compound & system & theory & remark & band position (harmonic approximation) [cm-1] \\
\hline
Si(001)-(2×1):Cl surface & band of the Ge-Si stretch of Si bonded to three Cl and Ge (mixed with the skeletal bend at Si bonded to three Cl and Ge; symmetric Si-Cl stretch of Cl bonded to Si; one mode per cell) at the reacting site after the step SiCl2(g) + Cl* → SiCl3* (at a surface Ge atom next to Si), 2.4 nm² cell & rev-vdW-DF2 & the product may have lower forms & 310 \\